In-Ga-Zn oxide (amorphous, 1:1:2 metal atomic ratio), Zn atom (bonded to 4 O; 2.30 Å from the defect) at interstitial H (charge +1; as a hydroxyl; nearest metals Zn at 2.3 Å, In at 2.5 Å, Zn at 2.6 Å, In at 2.7 Å and Zn at 3.2 Å) by HSE06 on r²SCAN geometries (remark: such values missed their lab check; a learned potential made the glass) -> quadrupole coupling C_Q of ⁶⁷Zn -9.8 MHz
amorphous Si3N4 film surface with NH2 and NH site densities of 4.3 and 4.3 nm⁻², respectively, bis(tert-butylimido)bis(dimethylamido)molybdenum adsorbed on a full inhibitor layer of acetylacetone (enol) (bound by Hacac + NH2* → C5H7O2* + NH3; 3.4 per nm²), less one molecule per cell,, 1.16 nm² surface unit cell by HSE06-D3(BJ)//r²SCAN+rVV10 (remark: not checked against measurements; crowded by its periodic images; one patch of a glass that a learned potential made; the slab has a lower form) -> molecular adsorption energy (negative if bound) -0.89 eV
scission of surface-bound CNH2 into surface-bound NH2 and a carbon adatom on the Si termination of CoSi2(111) by harmonic transition-state theory on rev-vdW-DF2 (remark: this method missed its lab check on barriers; the surface itself rearranges) -> log10 of the backward rate constant in s⁻¹ (300 °C, per site at unit coverages) 3.0
one Mn atom on a free-standing h-BN monolayer with a four-atom vacancy (one B atom plus its three nearest neighbors removed) by r²SCAN+rVV10 (remark: this method missed its lab check) -> binding energy (at its deepest site, against the free atom, positive if bound) 1.52 eV, energy relative to bulk Mn (at its deepest site) 1.93 eV, energy relative to an adatom on the pristine sheet (at its deepest site) -1.36 eV
the gas-phase ligand exchange SiH2Cl2 + AlCl3 → SiHCl3 + AlHCl2 by PW6B95-D3(BJ)//ωB97X-D3(BJ) (remark: not checked against measurements) -> reaction enthalpy at 298 K 50.9 kJ/mol
a-SiO2 with 4.1 OH/nm², etch step (*O)3Si(OH) + HF(g) + NH3(g) → (*O)2SiF(OH) + *OH + NH3(g) (HF breaking the Si-O back bond, with NH3 as the proton's relay), 1.45 nm² cell, Si site starting with 1.60, 1.63, 1.64 and 1.64 Å bonds to O by ωB97M-V//r²SCAN+rVV10 with a CCSD(T) cluster correction (remark: r2SCAN+rVV10 missed its lab check on barriers; a higher saddle may lie on the way; one patch of a glass that a learned potential made; one site of one small amorphous model; the saddle covers only a later part of the step; the saddle covers only part of the step; the surface is metastable, as it has a lower form) -> reverse barrier (from the adsorbed products) 0.71 eV
F on O's site in amorphous Ga-Zn oxide (Ga:Zn = 1:5), at an O site originally bonded to Zn at 1.93 Å, Zn at 1.95 Å, Zn at 1.95 Å, Zn at 2.02 Å by HSE06 (relaxed in HSE06) (remark: a learned potential made the glass; not checked against measurements; one site in one model) -> reaction energy of filling the O vacancy (negative if favourable) (from ½F2, charge 0 when empty and +1 when filled, Fermi level at the conduction band minimum) -3.70 eV, reaction energy of filling the O vacancy (negative if favourable) (from ½F2, charge +2 when empty and +1 when filled, Fermi level at the conduction band minimum) -5.83 eV
bare Cu(100) following chlorine adsorption, 11.8 × 10¹⁴ cm⁻² Cl added, removal of one surface atom as CuCl2(g), surface unit cell of 1.01 nm² by r²SCAN+rVV10 (remark: not checked against measurements; a rebuilt layer, which a real surface needn't reach; an upper bound) -> removal energy (at the easiest site found, with any ligands taken from the surface) 1.91 eV
BH2Cl/Mo(321) by r²SCAN+rVV10//rev-vdW-DF2 (remark: the same calculation in rev-vdW-DF2 missed its lab check on binding energies; some starts fell apart, so it may be short-lived) -> harmonic free energy of adsorption at 10 Pa (200 °C) -1.69 eV, harmonic free energy of adsorption at 10 Pa (300 °C) -1.43 eV, harmonic free energy of adsorption at 10 Pa (400 °C) -1.17 eV
amorphous In-Ga-Zn oxide (In:Ga:Zn = 5:1:6), O atom (neighbours Ga at 1.86 Å (which has 4 O), Zn at 1.96 Å (4 O), In at 2.15 Å (5 O), Zn at 2.29 Å (4 O); 2.83 Å from the defect) at an O vacancy (charge +2; the missing O was bonded to 1 In, 1 Ga and 2 Zn; nearest metals In at 2.2 Å, Zn at 2.6 Å, Zn at 2.8 Å, Ga at 2.9 Å and Zn at 3.0 Å), 1 eV broadening, energy scale calibrated to ZnO's measured peak by LAK with a full core hole on r²SCAN geometries (remark: such values missed their lab check; a learned potential made the glass; the structure isn't a minimum in HSE06) -> onset of the O K-edge absorption (where the cross-section reaches 0.25 Mb) 531.57 eV, centroid of the O K-edge absorption (over 528 to 548 eV) 538.42 eV, peak energy of the O K-edge absorption (1st of 4 peaks) 535.3 eV, peak energy of the O K-edge absorption (2nd of 4 peaks) 537.4 eV, peak energy of the O K-edge absorption (3rd of 4 peaks) 543.4 eV, peak energy of the O K-edge absorption (4th of 4 peaks) 546.7 eV
CoCl2 (10-14) surface, reaction Co(THF)2* + 2 Cl* → Co vacancy + CoCl2(THF)2(g) at a top Co atom (originally bonded to 5 Cl), surface unit cell of 1.49 nm² by ωB97M-V//r²SCAN+rVV10 (remark: not checked against measurements) -> desorption energy of the etch product 2.57 eV
the reaction NH3* + I* → NH2* + HI* on Co(0001) by rev-vdW-DF2 (remark: not checked against measurements) -> reaction energy (each species adsorbed separately) 2.00 eV
ferroelectric orthorhombic HfO2, O self-interstitial (O_i), ground-state configuration in each charge state by DD-r²SCAN (remark: not checked against measurements) -> lowest principal value of the elastic dipole (positive if it expands the crystal) (charge -2, Fermi level at the valence band top) 2.7 eV, middle principal value of the elastic dipole (positive if it expands the crystal) (charge -2, Fermi level at the valence band top) 9.7 eV, highest principal value of the elastic dipole (positive if it expands the crystal) (charge -2, Fermi level at the valence band top) 21.1 eV
BaPtSi3 (I4mm), r2SCAN structure by r²SCAN + spin-orbit coupling + Boltzmann transport with a constant mean free path (remark: the same calculation in r2SCAN missed its lab check) -> apparent carrier density from the size of the mean Hall coefficient at 295 K 3.79 ×10²² cm⁻³, Hall mobility at 295 K per nm of mean free path 0.938 cm²/(V s)
interstitial N in a stack of orthorhombic Hf0.5Zr0.5O2 between TiN(111) electrodes with 5.6 more O per nm², 1.4 Å from the electrode's outer plane at interface 2, 6.3×10¹³ per cm² by r²SCAN (remark: one site in one model; the defect moves or rebonds away from this site) -> number of Bader electrons that the electrode gains from the defect -0.97, length of the N atom's shortest bond, to Ti 2 Å, Bader charge of the N atom -1.74 e
perovskite SrTiO3 with 1 Ba for Sr in 4 formula units, (001) film at +2% biaxial strain, space group Pm, pseudocubic axes a ≤ b by LDA (remark: not checked against measurements; functionals give different space groups; for one orientation of the dopants) -> lattice constant a 3.957 Å, lattice constant b 3.957 Å, lattice constant c 3.824 Å, volume per formula unit 59.87 Å³, mean bond angle at the anions that join octahedra 171.5 degrees
an extra O atom in amorphous Ta4N, in one cell, at the highest saddle of the easiest endless path, with nearby atoms Ta 1.99, Ta 2.00, Ta 2.09 Å away, without zero-point energy by RPBE on rescaled r²SCAN geometries (remark: not checked against measurements; for H in metallic glasses such barriers are mostly above the measured ones; a learned potential made the glass) -> activation energy of permeation (per atom, from triplet O2 gas) -1.41 eV, activation energy of diffusion 2.14 eV
4H-SiC, Ga incorporated on the Si sublattice (Ga_Si), 4H polytype, charge 0, spin 1/2, on the hexagonal site of Si, about C1 symmetry, nucleus: Si with 4 C at 1.87 to 1.91 Å, 1.87 Å from the atom with the most spin by PBEsol on HSE06 geometries -> net spin on the atom (in its Voronoi cell) 0.008 electrons
bare tungsten(110) versus amorphous HfO2, OH coverage 6.7 nm⁻², initial uptake of tetrakis(dimethylamido)hafnium after the inhibitor chlorotrimethylsilane (100 Pa; a layer with a one-molecule gap in each cell wherever it stays), P_prec = 10 Pa by transition-state theory on optB88-vdW//r²SCAN+rVV10 (no better than guessing on published processes) (remark: r2SCAN+rVV10 missed its lab check on sticking probabilities; first steps on ideal surfaces, not a film's selectivity; one patch of a glass that a learned potential made; this approach missed its lab check on selectivity; uptake on HfO2 is rough; uptake on W(110) may be too high) -> log10 of the uptake rate on W(110) over that on HfO2 (150 °C) 0.0, log10 of the uptake rate on W(110) over that on HfO2 (250 °C) 0.1
otherwise H-saturated Si(110), reaction GeH3Cl(g) → GeH3* + Cl* (dissociative adsorption) at two bonded surface atoms (bare Si and bare Si), surface cell area 1.25 nm² by rev-vdW-DF2//r²SCAN+rVV10 (remark: r2SCAN+rVV10 missed its lab check on barriers) -> activation barrier (from the adsorbed state) 0.08 eV, transition-state energy (relative to the separated reactants) -0.42 eV, reverse barrier 2.16 eV, overall barrier (largest rise from any state to a later one) 0.08 eV
wurtzite AlN with a V_Al–O_N pair at the 180° (10-10) domain boundary, zigzag-type IDB*, q = -2, defect coordinates (0.333, 0.667, 0) and (-0.333, 0.333, 0) referred to the non-polar parent structure, defect coverage of one per 93 Å² of wall, planar wall displacement by PBEsol on r²SCAN+rVV10 geometries (remark: not checked against measurements) -> barrier for the same area of wall without the defect 2.868 eV
In-Ga-Zn oxide (amorphous, 1:3:6 metal atomic ratio), Ga atom (neighbours O at 1.84, 1.87 and 1.91 Å; H at 1.57 Å; nearest metal Ga at 2.98 Å; 1.57 Å from the defect) at interstitial H (charge -1; as H on metal; nearest metals Ga at 1.6 Å, In at 2.4 Å, Zn at 2.9 Å, Ga at 2.9 Å and Ga at 3.0 Å) by HSE06 ΔSCF on r²SCAN geometries (remark: not checked against measurements; a learned potential made the glass; usually not the lowest form at this charge; without the cell's charged background, about 0.2 eV higher per unit of positive charge) -> core-level Ga 2p binding-energy shift (relative to its element's mean in the defect-free film) 0.18 eV
ZnO, Hf incorporated on the Zn sublattice (Hf_Zn), charge +2, atom: Zn with 4 O at 1.93 to 2.09 Å, 3.3 Å from the defect by HSE06 ΔSCF on r²SCAN geometries (remark: such values missed their lab check, which had only other elements) -> core-level Zn 2p binding-energy shift (relative to the perfect crystal) 1.07 eV
amorphous HfSiO4, reaction Si-O + H2 → Si-H + H-O of one molecule with one Si-O bond, at one 1.59 Å bond picked for a low transition state, with the attacked Si bonded to 4 O, and the leaving O to 1 Si and 1 Hf at an angle of 103° to the bond by PBE0-D3(BJ) on r²SCAN+rVV10 geometries (remark: a learned potential made the glass) -> theoretical gap of the cell at Γ (before the molecule comes) 6.71 eV, theoretical gap of the cell at Γ (with the molecule beside it, before it reacts) 6.71 eV
gas-phase ion-pair dissociation e⁻ + C6F12O → CF3CFC(O)CF(CF3)2⁺ (rearranged) + F⁻ + e⁻, parent molecule: perfluoro(2-methyl-3-pentanone) by r²SCAN-D4//ωB97X-D3(BJ) (remark: not checked against measurements) -> thermochemical threshold energy at 0 K 10.43 eV
gas-phase dissociative ionization e⁻ + IrMeCl3 → IrMeCl2⁺ + Cl + 2 e⁻ by CCSD(T)//ωB97X-D3(BJ) (remark: not checked against measurements; a ground state's spin is unsure) -> thermochemical threshold energy at 0 K 11.67 eV
the gas-phase reaction BH2I → BH + HI by transition-state theory on r²SCAN-D4//PBE0-D3(BJ) (remark: not checked against measurements; the saddle lies below the separated products; the program warned about an electronic state) -> log10 of the high-pressure rate constant in s⁻¹ (200 °C) -31.6, log10 of the high-pressure rate constant in s⁻¹ (300 °C) -23.2, log10 of the high-pressure rate constant in s⁻¹ (400 °C) -17.5
CsCl-type LuZn, at the r2SCAN equilibrium geometry by HSE06 + Boltzmann transport with a constant relaxation time (remark: the same calculation in r2SCAN missed its lab check on Hall coefficients for a constant mean free path; the mean Hall coefficient's sign depends on the scattering that is assumed) -> ordinary weak-field Hall coefficient at 295 K (negative if electron-like) 0.756 ×10⁻¹⁰ m³/C
free pair of neutral helium and tantalum atoms, spin treatment: unrestricted, state: lowest found by scalar-relativistic ωB97M-V (remark: unlike r2SCAN's) -> net number of unpaired spins (0.4 Å apart) 3, net number of unpaired spins (0.7 Å apart) 1, net number of unpaired spins (0.8 Å apart) 1, net number of unpaired spins (1.6 Å apart) 3, net number of unpaired spins (1.8 Å apart) 3
electron-attachment-induced SiH3 loss from gas-phase Sc(SiH3)Cl2 giving ScCl2⁻ by B2GP-PLYP-D3(BJ)//ωB97X-D3(BJ) (remark: not checked against measurements) -> thermochemical threshold energy at 0 K 0.90 eV
water attack with Si–N bond rupture, facilitated by H3PO4 in aqueous solution, on Si(OH)-NH at a corner of the Si4(NH)6 cage (a silicon nitride cluster with H on all other corners), 3 additional explicit water molecules, 1 M etchant, associative mechanism by r²SCAN-D4/SMD//B3LYP-D4 (remark: this method missed its lab check; in ωB97M-V/SMD it lies below a neighboring minimum, so is no barrier from that side) -> Gibbs energy of the sixth transition state relative to the separated reactants (Si-N breaks, 25 °C) -22.6 kJ/mol
a-Al2O3 (7.2 OH/nm²), surface O atom (bonded to 3 Al, and to Al of the adsorbate; 1.6 Å below the adsorbate-free surface's top heavy atom) beside reacted AlMe3 (split into C2H6Al (on O) and CH3 (on Al)), coverage = 0.90/nm2 by PBEsol ΔSCF on r²SCAN+rVV10 geometries (remark: its lab check passed, but had no case like this; one small patch, and a learned potential made the glass; the surface is metastable, as it has a lower form; other products may be lower) -> core-level O 1s binding energy (from the vacuum level of the adsorbate-free surface, calibrated to one measured line) 536.24 eV, core-level O 1s binding-energy shift (relative to the substrate's own line) 0.20 eV